First-principles data

formula  method  work of separation [J/m²]  shortest distance across [Å]  interface dipole [eV]
Pca21 ZrO2(210) on Cmc21 Zn2PN3(100)  r2SCAN+rVV10  1.90  1.94  -0.39